Relaxed structures from a DFT study of P on S's site at the S core of the 30° Shockley partial in ZnS (F-43m)

They can include metastable forms and reference structures, such as a clean host or a free molecule. Learned potentials proposed many of the starting structures, and made any amorphous part.

The defect in the dipole's cell (PS287Zn288, charge -1), relaxed in r2SCAN:
576
Lattice="20.4859 -18.6917 0.9476 19.2474 18.6917 -1.1336 0 0 15.2456" pbc="T T T"
Zn 12.669 9.682 -0.462
Zn 25.893 9.746 -0.525
S 12.696 12.028 -0.45
S 25.883 12.062 -0.482
S 21.545 5.833 -0.377
Zn 17.097 6.568 -0.372
Zn 23.736 6.619 -0.438
S 17.092 8.911 -0.398
S 23.703 8.947 -0.445
Zn 19.294 9.701 -0.396
S 19.31 12.039 -0.368
Zn 14.908 12.802 -0.378
Zn 21.51 12.837 -0.4
S 21.548 15.171 -0.331
Zn 17.176 15.936 -0.287
Zn 19.647 0.388 -0.106
Zn 17.588 -2.743 0.105
Zn 24.212 -2.715 0.087
Zn 12.941 0.296 0.119
S 15.423 -3.555 0.192
S 28.756 -3.424 0.186
Zn 15.457 -5.872 0.268
Zn 28.744 -5.785 0.288
S 13.286 -6.708 0.381
Zn 11.05 -2.808 0.522
Zn 8.844 -5.884 0.557
S 8.833 -3.58 0.633
Zn 30.99 -2.709 0.578
S 35.45 -3.55 0.65
Zn 4.502 -2.713 0.744
S 4.578 -0.375 0.848
S 37.797 -0.415 0.773
Zn 8.931 0.39 0.828
Zn 35.619 0.376 0.836
S 31.148 -0.381 0.931
Zn 2.409 0.414 0.915
S 35.752 2.709 1.013
P 10.987 -0.568 1.133
Zn 4.814 3.533 1.082
S 9.258 2.728 1.15
Zn 31.427 3.56 1.16
S 31.44 5.876 1.206
Zn 7.109 6.625 1.227
S 29.229 2.863 1.347
Zn 27.022 6.665 1.345
Zn 11.537 3.373 1.412
S 11.548 5.753 1.396
S 27.002 8.981 1.368
Zn 24.8 12.852 1.433
Zn 24.912 3.519 1.531
S 18.235 5.82 1.539
S 24.846 5.848 1.464
Zn 13.759 6.54 1.482
Zn 20.432 6.603 1.528
S 13.772 8.893 1.451
S 20.406 8.936 1.508
Zn 15.979 9.679 1.504
Zn 22.603 9.726 1.466
S 16.005 12.023 1.529
S 22.603 12.056 1.499
Zn 18.21 12.814 1.542
S 16.123 2.696 1.588
S 22.736 2.722 1.609
Zn 18.311 3.487 1.613
S 18.26 15.152 1.615
Zn 20.465 15.959 1.585
S 27.226 -0.406 1.696
S 20.743 -0.397 1.818
Zn 16.434 0.38 1.833
Zn 22.918 0.395 1.765
S 14.326 -0.472 1.92
Zn 29.265 0.621 1.901
S 23.078 -15.943 2.03
S 18.704 -3.514 2.021
S 25.346 -3.489 2.018
Zn 20.89 -2.726 1.981
Zn 27.559 -2.712 2.045
Zn 18.699 -15.179 2.076
S 18.764 -12.845 2.143
S 25.371 -12.819 2.106
Zn 20.965 -12.053 2.104
S 20.987 -9.717 2.127
Zn 23.192 -8.936 2.12
S 23.184 -6.599 2.087
Zn 18.756 -5.843 2.103
Zn 25.392 -5.826 2.114
Zn 14.341 -2.789 2.112
Zn 14.398 -12.076 2.236
S 27.619 -9.716 2.177
Zn 16.585 -8.961 2.186
S 16.567 -6.636 2.176
S 29.851 -6.6 2.215
S 14.395 -9.758 2.276
Zn 29.837 -8.958 2.268
Zn 12.187 -6.01 2.311
S 12.226 -3.729 2.303
Zn 9.964 -8.974 2.404
S 9.954 -6.661 2.447
Zn 32.076 -5.87 2.395
S 32.124 -3.528 2.473
Zn 7.766 -2.731 2.534
S 5.565 -3.516 2.637
Zn 34.353 -2.767 2.562
S 7.74 -0.399 2.682
S 34.531 -0.431 2.735
Zn 38.874 0.391 2.694
S 1.321 -0.393 2.818
Zn 5.619 0.436 2.785
Zn 32.363 0.361 2.824
Zn 34.672 3.498 2.931
S 32.483 2.706 3.039
S 5.91 2.759 2.992
Zn 8.167 3.487 3.057
S 8.209 5.834 3.142
Zn 30.341 6.651 3.124
S 10.453 8.921 3.24
Zn 28.151 3.645 3.265
S 28.126 5.945 3.252
Zn 10.442 6.559 3.283
Zn 12.667 9.684 3.348
Zn 25.906 9.756 3.285
S 25.903 12.078 3.324
S 11.061 -0.589 3.355
S 12.767 2.646 3.369
S 26.016 2.735 3.433
S 14.904 5.794 3.4
S 21.551 5.836 3.434
Zn 17.107 6.576 3.439
Zn 23.741 6.628 3.372
S 17.095 8.916 3.413
S 23.713 8.957 3.365
Zn 19.297 9.704 3.416
S 12.691 12.032 3.361
S 19.311 12.04 3.443
Zn 14.904 12.803 3.436
Zn 21.511 12.836 3.412
S 19.44 2.717 3.534
Zn 14.967 3.453 3.468
Zn 21.624 3.505 3.507
S 21.547 15.169 3.48
Zn 17.171 15.937 3.53
Zn 26.156 0.394 3.617
S 23.992 -0.396 3.702
Zn 13.169 0.348 3.74
Zn 19.648 0.391 3.719
S 17.486 -0.407 3.775
Zn 21.984 -15.162 3.94
S 22.007 -3.5 3.904
Zn 17.599 -2.734 3.926
Zn 24.208 -2.722 3.908
S 19.78 -15.964 3.978
S 22.062 -12.826 4.007
Zn 24.272 -12.042 4.013
S 24.305 -9.7 4.029
Zn 19.881 -8.946 4.037
S 19.866 -6.613 4.014
S 26.53 -6.576 4.032
Zn 22.065 -5.832 3.99
S 15.432 -3.545 4.033
S 28.766 -3.423 3.996
S 15.477 -12.863 4.136
Zn 17.671 -12.067 4.059
S 17.684 -9.735 4.091
Zn 26.518 -8.925 4.074
Zn 15.461 -5.866 4.09
Zn 28.745 -5.786 4.101
Zn 11.088 -2.861 4.12
Zn 13.295 -9.005 4.201
S 13.29 -6.698 4.227
S 11.079 -9.725 4.3
Zn 8.863 -5.848 4.36
S 8.867 -3.523 4.413
Zn 31.016 -2.747 4.383
S 35.444 -3.548 4.47
Zn 9.014 0.35 4.497
Zn 29.252 0.621 4.54
Zn 4.499 -2.716 4.556
S 37.785 -0.414 4.598
S 4.555 -0.381 4.676
S 31.285 -0.433 4.749
Zn 2.395 0.417 4.738
Zn 35.6 0.373 4.667
S 35.747 2.707 4.83
S 9.339 2.65 4.94
Zn 4.813 3.534 4.899
Zn 31.442 3.565 4.956
S 31.444 5.882 5.015
Zn 7.109 6.623 5.04
S 29.251 2.856 5.146
Zn 11.595 3.375 5.237
S 11.557 5.75 5.202
Zn 27.023 6.681 5.174
S 27.008 8.997 5.185
Zn 24.811 12.863 5.239
Zn 24.905 3.527 5.325
S 24.847 5.856 5.275
Zn 13.766 6.545 5.294
Zn 20.434 6.603 5.339
S 13.774 8.897 5.261
S 20.41 8.938 5.319
Zn 15.981 9.681 5.316
Zn 22.608 9.73 5.277
S 16.008 12.023 5.34
S 22.613 12.062 5.307
S 16.113 2.702 5.404
S 22.73 2.725 5.422
Zn 18.308 3.483 5.427
S 18.236 5.819 5.351
Zn 18.213 12.815 5.354
S 18.267 15.152 5.426
Zn 20.472 15.957 5.399
S 27.364 -0.352 5.516
S 20.724 -0.398 5.646
Zn 16.322 0.374 5.636
Zn 22.894 0.398 5.596
S 14.153 -0.416 5.708
S 23.078 -15.941 5.841
S 18.695 -3.509 5.848
S 25.368 -3.469 5.83
Zn 20.884 -2.727 5.802
Zn 18.695 -15.18 5.892
S 25.37 -12.819 5.919
Zn 20.965 -12.052 5.919
S 20.991 -9.715 5.94
Zn 23.195 -8.93 5.933
S 23.193 -6.592 5.9
Zn 18.753 -5.838 5.922
Zn 25.401 -5.81 5.926
Zn 14.283 -2.744 5.904
Zn 27.581 -2.67 5.852
S 18.765 -12.846 5.958
S 27.62 -9.72 5.987
Zn 16.585 -8.951 6.005
S 16.563 -6.626 6.002
S 29.851 -6.603 6.026
Zn 14.399 -12.063 6.055
S 14.394 -9.744 6.106
Zn 29.837 -8.96 6.078
Zn 12.162 -5.874 6.105
S 12.125 -3.566 6.07
Zn 9.969 -8.945 6.213
Zn 32.075 -5.871 6.214
S 9.956 -6.627 6.255
S 32.116 -3.53 6.305
Zn 7.8 -2.697 6.347
S 5.594 -3.503 6.437
Zn 34.342 -2.758 6.38
S 7.867 -0.374 6.421
Zn 5.715 0.413 6.549
Zn 38.885 0.39 6.509
S 1.331 -0.395 6.644
S 34.493 -0.419 6.567
Zn 32.316 0.413 6.687
Zn 34.675 3.506 6.747
S 5.937 2.747 6.787
Zn 8.199 3.449 6.843
S 32.478 2.737 6.859
S 8.22 5.81 6.935
Zn 30.338 6.657 6.933
S 10.454 8.919 7.049
Zn 28.146 3.585 7.06
S 28.134 5.909 7.059
Zn 10.445 6.557 7.09
Zn 25.899 9.76 7.099
S 25.894 12.078 7.137
S 12.765 2.676 7.2
S 25.999 2.749 7.237
S 14.907 5.803 7.213
S 21.546 5.832 7.247
Zn 23.736 6.623 7.186
S 17.099 8.92 7.224
S 23.71 8.954 7.178
Zn 12.669 9.68 7.161
Zn 19.302 9.708 7.227
S 12.696 12.027 7.172
Zn 14.908 12.802 7.246
Zn 21.521 12.841 7.222
S 19.429 2.713 7.35
Zn 14.962 3.462 7.289
Zn 21.617 3.5 7.322
Zn 17.111 6.581 7.251
S 19.318 12.045 7.254
S 21.568 15.176 7.29
Zn 17.178 15.935 7.34
Zn 26.195 0.433 7.378
S 10.952 -0.536 7.476
S 24.02 -0.386 7.497
Zn 19.587 0.384 7.528
S 17.407 -0.399 7.576
Zn 13.004 0.358 7.619
S 22.012 -3.496 7.716
Zn 17.556 -2.727 7.737
Zn 24.213 -2.713 7.715
S 19.785 -15.966 7.788
Zn 21.99 -15.165 7.754
S 22.064 -12.828 7.819
Zn 24.273 -12.043 7.825
S 24.306 -9.702 7.84
Zn 19.884 -8.943 7.849
S 19.869 -6.61 7.827
S 26.531 -6.578 7.841
Zn 22.068 -5.829 7.801
S 15.371 -3.506 7.836
S 28.758 -3.426 7.809
S 15.48 -12.855 7.949
Zn 17.674 -12.062 7.872
S 17.688 -9.731 7.903
Zn 26.519 -8.925 7.883
Zn 15.436 -5.833 7.9
Zn 28.745 -5.786 7.911
Zn 13.276 -8.943 8.007
S 13.247 -6.621 8.027
Zn 11.027 -2.728 8.012
S 11.075 -9.713 8.108
Zn 8.851 -5.849 8.175
S 8.841 -3.538 8.234
Zn 30.99 -2.709 8.201
S 35.451 -3.551 8.275
Zn 4.527 -2.711 8.361
S 37.798 -0.417 8.407
Zn 9.093 0.372 8.388
S 4.634 -0.373 8.469
Zn 2.453 0.408 8.544
Zn 35.62 0.375 8.463
S 31.147 -0.381 8.553
S 35.755 2.707 8.637
Zn 4.834 3.524 8.697
S 9.315 2.7 8.773
Zn 31.429 3.57 8.782
S 31.441 5.888 8.827
Zn 7.117 6.618 8.831
S 29.231 2.869 8.969
S 11.556 5.77 9.018
Zn 27.023 6.677 8.967
S 27.007 8.995 8.991
Zn 11.569 3.398 9.052
S 24.848 5.852 9.087
Zn 13.768 6.55 9.11
S 13.777 8.901 9.075
S 20.409 8.937 9.131
Zn 15.984 9.684 9.128
Zn 22.607 9.731 9.089
S 22.614 12.063 9.121
Zn 24.813 12.866 9.057
S 16.101 2.702 9.222
S 22.73 2.721 9.233
Zn 18.296 3.481 9.244
Zn 24.907 3.52 9.153
S 18.233 5.817 9.164
Zn 20.43 6.602 9.152
S 16.011 12.027 9.152
Zn 18.217 12.817 9.165
S 18.274 15.155 9.238
Zn 20.482 15.959 9.207
S 27.23 -0.406 9.318
S 20.712 -0.398 9.437
Zn 22.894 0.393 9.387
Zn 16.278 0.374 9.474
Zn 29.267 0.626 9.521
S 23.096 -15.946 9.648
S 18.678 -3.505 9.646
S 25.35 -3.49 9.641
Zn 20.871 -2.726 9.605
S 14.102 -0.4 9.569
Zn 18.701 -15.181 9.703
S 25.378 -12.826 9.725
Zn 20.968 -12.055 9.73
Zn 23.195 -8.937 9.744
S 23.189 -6.601 9.711
Zn 18.745 -5.834 9.727
Zn 25.395 -5.826 9.737
Zn 14.246 -2.723 9.742
Zn 27.562 -2.712 9.667
S 18.768 -12.848 9.767
S 20.992 -9.72 9.75
S 27.623 -9.722 9.791
Zn 16.58 -8.941 9.809
S 16.551 -6.614 9.8
S 29.852 -6.602 9.836
Zn 14.393 -12.047 9.859
S 14.386 -9.724 9.897
Zn 29.839 -8.96 9.888
Zn 12.136 -5.824 9.942
S 12.073 -3.507 9.947
Zn 9.967 -8.94 10.025
Zn 32.077 -5.87 10.018
S 9.946 -6.623 10.071
S 32.125 -3.528 10.095
Zn 34.353 -2.768 10.185
Zn 7.811 -2.713 10.171
S 5.598 -3.498 10.257
S 7.933 -0.38 10.274
Zn 38.897 0.388 10.317
S 1.349 -0.393 10.441
S 34.528 -0.432 10.359
Zn 5.762 0.412 10.374
Zn 32.361 0.363 10.446
Zn 34.672 3.5 10.55
S 5.937 2.749 10.602
S 32.483 2.708 10.659
Zn 8.18 3.497 10.659
S 8.214 5.845 10.748
Zn 30.342 6.664 10.744
Zn 28.151 3.65 10.886
S 28.128 5.95 10.873
Zn 10.446 6.568 10.908
S 10.455 8.928 10.863
Zn 25.901 9.753 10.91
S 12.73 2.657 11.009
S 14.898 5.791 11.028
Zn 23.736 6.625 10.995
S 17.096 8.914 11.036
S 23.708 8.954 10.989
Zn 12.67 9.688 10.973
Zn 19.298 9.705 11.038
S 12.694 12.035 10.984
S 25.892 12.074 10.953
Zn 21.518 12.84 11.034
S 26.016 2.735 11.052
Zn 14.935 3.443 11.106
Zn 21.613 3.498 11.131
S 21.545 5.831 11.058
Zn 17.102 6.573 11.064
S 19.317 12.042 11.065
Zn 14.907 12.805 11.059
S 21.567 15.175 11.102
Zn 17.176 15.938 11.149
Zn 26.153 0.394 11.234
S 19.427 2.711 11.16
S 23.99 -0.399 11.313
Zn 19.591 0.381 11.33
S 17.413 -0.402 11.383
S 22.005 -3.503 11.517
Zn 17.548 -2.729 11.545
Zn 24.206 -2.724 11.527
Zn 12.952 0.338 11.476
S 19.792 -15.967 11.599
Zn 21.998 -15.169 11.559
S 22.069 -12.831 11.629
Zn 24.279 -12.047 11.631
S 19.866 -6.615 11.628
Zn 22.065 -5.834 11.609
S 15.365 -3.508 11.648
S 28.767 -3.424 11.618
S 15.478 -12.86 11.746
Zn 17.673 -12.066 11.678
S 17.686 -9.735 11.702
S 24.309 -9.705 11.651
Zn 19.883 -8.947 11.656
Zn 26.522 -8.928 11.69
S 26.533 -6.579 11.652
Zn 15.434 -5.832 11.708
Zn 28.747 -5.787 11.722
Zn 13.278 -8.944 11.81
S 13.248 -6.626 11.829
S 11.077 -9.71 11.917
Zn 11.024 -2.735 11.923
Zn 8.85 -5.854 11.997
Zn 31.017 -2.747 12.005
S 8.838 -3.542 12.068
S 35.447 -3.547 12.092
Zn 4.524 -2.709 12.179
S 37.789 -0.414 12.213
Zn 9.014 0.405 12.225
Zn 29.25 0.621 12.16
S 11.053 -0.516 12.348
S 4.638 -0.371 12.276
Zn 2.457 0.408 12.348
Zn 35.603 0.374 12.286
S 31.283 -0.433 12.37
S 35.75 2.708 12.447
Zn 4.828 3.525 12.509
S 9.276 2.729 12.584
Zn 31.441 3.563 12.575
S 31.443 5.88 12.632
Zn 7.11 6.631 12.649
S 29.25 2.855 12.766
S 11.549 5.759 12.833
Zn 27.021 6.675 12.796
S 27.004 8.99 12.808
Zn 11.545 3.378 12.869
Zn 24.904 3.523 12.945
S 24.845 5.852 12.897
Zn 13.76 6.542 12.922
S 13.774 8.895 12.885
S 20.406 8.935 12.942
Zn 15.98 9.679 12.939
Zn 22.604 9.728 12.901
S 22.608 12.06 12.933
Zn 24.807 12.864 12.869
S 16.103 2.693 13.031
S 22.73 2.722 13.041
S 18.231 5.815 12.975
Zn 20.428 6.6 12.962
S 16.009 12.022 12.962
Zn 18.214 12.814 12.974
S 18.269 15.152 13.046
Zn 20.474 15.958 13.015
S 27.361 -0.353 13.134
Zn 18.294 3.478 13.054
S 20.724 -0.402 13.237
Zn 22.893 0.395 13.204
Zn 16.31 0.361 13.303
S 18.69 -3.515 13.442
S 25.368 -3.472 13.448
Zn 20.877 -2.73 13.411
S 14.16 -0.41 13.445
S 23.092 -15.947 13.46
Zn 18.699 -15.182 13.51
S 25.376 -12.824 13.537
Zn 20.968 -12.054 13.537
S 23.194 -6.594 13.52
Zn 18.75 -5.843 13.531
Zn 25.402 -5.813 13.547
Zn 27.58 -2.671 13.473
S 18.766 -12.847 13.576
S 20.992 -9.718 13.559
S 27.621 -9.713 13.606
Zn 16.584 -8.956 13.613
Zn 23.197 -8.933 13.553
S 16.561 -6.632 13.595
S 29.851 -6.599 13.65
Zn 14.259 -2.725 13.574
Zn 14.397 -12.066 13.661
S 14.393 -9.748 13.69
Zn 29.838 -8.957 13.702
Zn 9.967 -8.958 13.839
Zn 12.156 -5.882 13.772
Zn 32.076 -5.87 13.837
S 12.114 -3.586 13.817
S 9.951 -6.645 13.885
S 32.117 -3.528 13.927
Zn 34.343 -2.757 14.001
Zn 7.804 -2.71 14.001
S 5.589 -3.501 14.076
S 7.868 -0.375 14.13
Zn 38.891 0.391 14.119
S 1.339 -0.393 14.239
S 34.494 -0.418 14.186
Zn 5.711 0.417 14.213
Zn 32.315 0.411 14.308
S 5.915 2.753 14.422
Zn 34.675 3.503 14.364
S 32.477 2.735 14.479
Zn 8.155 3.507 14.479
S 8.206 5.853 14.566
Zn 30.335 6.636 14.555
Zn 28.145 3.576 14.682
S 28.13 5.898 14.681
Zn 10.441 6.565 14.718
S 10.453 8.926 14.675
S 12.725 2.628 14.817
S 14.895 5.78 14.838
S 25.997 2.745 14.858
Zn 14.927 3.427 14.908
Zn 21.625 3.503 14.942
Zn 26.195 0.429 14.997
S 19.441 2.714 14.968
S 24.02 -0.388 15.111
S 17.492 -0.416 15.179
S 22.011 -3.497 15.327
S 19.787 -15.965 15.408
Zn 21.993 -15.165 15.369
S 22.065 -12.828 15.439
Zn 24.276 -12.045 15.443
S 19.867 -6.613 15.44
Zn 22.066 -5.83 15.419
Zn 17.673 -12.066 15.489
S 17.685 -9.735 15.516
S 24.306 -9.703 15.462
Zn 19.882 -8.945 15.466
Zn 26.519 -8.926 15.506
S 26.53 -6.578 15.465
S 15.478 -12.859 15.56
Zn 13.29 -9.015 15.614
S 11.075 -9.738 15.73
